Computed values

| Compound | System | Method | Remark | Result |
|---|---|---|---|---|
| intermediate in the aqueous cleavage of the Zn-O bond of Zn(OH)(H2O)2-OZn(OH)(H2O)2 (a cluster model of an oxide of In, Ga, Zn or Sn, such as IGZO or ITO) by Cl⁻ | 3 further explicit waters, etchant at 1 mol/L, a path on which the metal first binds the new group; at this point: with the bond whole and a new group other than water on the metal | ωB97M-V/SMD//B3LYP-D4 | - | Zn-O Wiberg bond order (bond to the leaving group) 0.14; intrinsic atomic orbital charge on the central Zn 1.50 e; intrinsic atomic orbital charge on the leaving O -1.11 e; Zn-Cl Wiberg bond order (new bond) 0.23 |
| α-aluminium oxide | Va(O)-Si(Al) complex, charge -2, spin 1/2, about C1 symmetry, nucleus: O with 4 Al at 1.87 to 1.94 Å, 3.36 Å from the atom with the most spin | DFT-HSE06 | - | isotropic ¹⁷O hyperfine coupling a -17.2 MHz; axial ¹⁷O hyperfine coupling b (A∥ = a + 2b) -2.12 MHz; net spin on the atom (in its Voronoi cell) 0.019 electrons; net s spin on the atom (in its PAW sphere) 0.002 electrons; net p spin on the atom (in its PAW sphere) 0.009 electrons |
| one He atom on free-standing pristine monolayer 1T-HfS2 | - | RPBE-D3(0) on r2SCAN+rVV10 geometries | r2SCAN+rVV10 missed its lab check on the few such cases measured | adsorption energy (in its physisorption well, negative if bound) -0.026 eV |
| O₂(ads) on surface-fluorinated wurtzite-structure ZnO(10-10) with 11.9 F per 100 Å² | coverage 0.75 per nm², intact | RPBE-D3//r2SCAN+rVV10 | not checked against measurements; the surface is metastable, as it has a lower form | adsorption energy (negative if bound) -0.11 eV |
| TaF5 adsorbed on bare cubic TaN(100), distorted | coverage 0.65 per nm², intact | r2SCAN+rVV10 | this method missed its lab check; distant slab atoms move, so it may depend on the cell's size; the thin slab distorts; counts from the monomer, though the vapour can be largely dimers; the surface is metastable, as it has a lower form | adsorption energy (negative if bound) -4.12 eV |
| Si(110), with one H on each top Si atom, after adsorbing 3.2 HCl per nm² | 1.25 nm² cell | r2SCAN+rVV10 | a rebuilt layer, which a real surface needn't reach | number of broken back bonds in the cell 4 |
| gas-phase reaction Sr(NEtMe)2 → SrH(NEtMe) + MeN=CHMe | - | ωB97M-V//PBE0-D3(BJ) | not checked against measurements; the saddle lies below the separated products | activation enthalpy at 298 K (one step) 82.3 kJ/mol; Gibbs energy of activation at 298 K and 1 bar (one step) 79 kJ/mol; Gibbs energy of activation at 500 K and 1 bar (one step) 77 kJ/mol; Gibbs energy of activation at 700 K and 1 bar (one step) 75 kJ/mol |
| bare RuAl(110) surface | surface Al atom (bonded to 6 Ru and 4 Al, and to I and Ti of the adsorbate; 0.1 Å below the adsorbate-free surface's top heavy atom; one of 2 alike) beside reacted TiI4 (split into I3Ti (on Al and Ru) and I (on Al and Ru)), coverage 1.00 per nm² | r2SCAN ΔSCF on r2SCAN+rVV10 geometries | its lab check passed, but had no case like this; its calibration, in a metal, may not carry over; other products may be lower | core-level Al 2p3/2 binding energy (from the Fermi level, calibrated to one measured line) 72.00 eV |